crystal	symmetry	system	theory	result	measured
WO3	Cmcm	+4.5% [001]/[100] shear strain	GW (G0W0 from PBE)	computed min. direct gap 2.422 eV	unstrained WO3 (P21/c): smallest direct gap = 3.5 eV (direct optical gap, photoelectrochemical)
LaNi2Ge2	I4/mmm	-	PBE	density of states within about 0.2 eV of the Fermi energy 0.813 states/eV per atom	-